Simulation summary

At the DFT-r2SCAN level, YFeIn in C2/m shows an average volume per atom of 21.8 Å^3/atom.